formula; case; theory; remark; infrared band strength per cell for out-of-plane polarisation [km/mol]
α-cristobalite SiO2(101) surface with 4.9 single silanol groups per nm²; "band of the bend of CH bonded to two C and Zr (the 6th highest in wavenumber of 6 such; 3 modes per cell) at the reacting site after the step O-SiMe3* + ZrCp(NMe2)3 → O-Zr(C5H5)(NMe2)2* + SiMe3(NMe2) (earlier: SiMe3(NMe2) binds at O-H and loses NMe2 as HNMe2), slab model with a cell area of 1.6 nm²"; r²SCAN+rVV10; "not checked against measurements; the product may have lower forms"; 41